DFT results

N/F anion-site codoped P21/c monoclinic HfO2 at 1.56% and 1.56% of anion sites respectively, Hf32O62NF supercell, zero stress
functional: r²SCAN+rVV10
remark: not checked against measurements
energy relative to the polar Pca21 phase: -47.4 meV per formula unit

Mg-doped tetragonal (P42/nmc) Hf0.75Zr0.25O2 with Mg on 3.12% of cation sites and compensating vacancies on 1.56% of O sites, σ = 0, single SQS configuration, Hf23Zr8MgO63
functional: LDA
remark: the same calculation in r2SCAN+rVV10 missed its lab check
energy relative to the polar Pca21 phase: 33.8 meV per formula unit

tetragonal (P42/nmc) Hf0.5Zr0.5O2 with Si on 6.25% of the cation sites and Ce on 6.25% of the cation sites, stress-free, one quasi-random Hf14Zr14Si2Ce2O64 cell
functional: LDA
remark: the same calculation in r2SCAN+rVV10 missed its lab check; the tetragonal cell is distorted, and is tetragonal only on average
energy relative to the polar Pca21 phase: -80.0 meV per formula unit

antipolar orthorhombic Hf0.5Zr0.5O2 (space group Pbca) in which gadolinium substitutes for 12.5% of the cations and fluorine for 6.25% of the anions, σ = 0, single SQS configuration, Hf14Zr14Gd4O60F4
functional: r²SCAN
remark: not checked against measurements
energy relative to the polar Pca21 phase: -9.3 meV per formula unit